{"compound": "Zr2TiNbGe2", "space_group": "P-4m2", "method": "LDA", "remark": "doubtful: it includes the strain energy of another functional's geometry", "enthalpy of mixing ΔH_mix from the P4/nmm end members ZrTiGe and ZrNbGe [meV/atom]": -14.49}